First-principles data

compound & space group & theory & calculated band gap [eV] \\
\hline
Y3Pd2Al7 & R-3m & vdW-DF2 & 0.0 \\